First-principles data

tungsten carbide [P-6m2], freestanding 1.59-nm-diameter nanowire oriented along the [0001] direction, W27C27 per period, 54 atoms in total / RPBE on rescaled r²SCAN geometries (remark: this method missed its lab check on elements' work functions) / work function: 4.94 eV
initially clean Rh(100) after adsorption of 10.5 N atoms per nm², 1.15 nm² supercell / r²SCAN+rVV10 (remark: a rebuilt layer, which a real surface needn't reach; its electronic state is in doubt; r2SCAN+rVV10's magnetism here may be an artefact; this method missed its lab check on level shifts) / work function: 5.58 eV / change in work function from the unmodified surface: 0.38 eV
palladium monosilicide [Pnma], freestanding 0.69-nm-thick (010)-oriented thin film, 4-atomic-layer-thick film / PBEsol on rescaled r²SCAN geometries (remark: this method missed its lab check on elements' work functions) / work function: 4.69 eV
Cu3Al [Pmmn], free-standing 0.76 nm diameter [100] nanowire, with the a axis shorter than b, 16 atoms per repeat, as Al4Cu12 / PBEsol on rescaled r²SCAN geometries (remark: this method missed its lab check on elements' work functions) / work function: 4.62 eV